We ran r²SCAN+rVV10 on a substrate-free Hf0.5Zr0.5O2 film 7 cation layers thick, cut parallel to the (011) plane of the monoclinic P21/c crystal (clean surfaces, Hf and Zr occupying alternate lattice planes) (remark: the same calculation in HSE06 missed its lab check; the k-mesh can miss a band edge) and found that its bulk-referenced IP of the surface with the higher vacuum energy is 6.73 eV and its E_vac − E_VBM(bulk) on the side with the lower vacuum level is 6.33 eV.